Computed values

Calculations on a Ga atom (bonded to 4 O; 3.28 Å from the defect) at interstitial H (charge +1; as a hydroxyl; nearest metals Ga at 2.4 Å, In at 2.7 Å, Ga at 3.3 Å, Zn at 3.5 Å and Ga at 3.7 Å) in low-density a-InGaZnO₄ model with ρ = 4.75 g·cm⁻³ with DFT (r2SCAN) (remark: not checked against measurements; a learned potential made the glass; without the cell's charged background, about 0.2 eV higher per unit of positive charge; with the core hole its sign may differ) yield a Ga 1s XPS binding energy shift (initial-state approximation) referenced to the mean of all Ga sites in the defect-free film of -0.25 eV and a Ga 1s binding energy shift without final-state effects, relative to the same atom in the absence of the defect of 0.01 eV.